Calculated properties

CdSe<sub>2</sub>Sn (space group P3m1, No. 156) was studied in GW (G₀W₀@HSE06), where its calculated minimum vertical band gap equals 1.381 eV.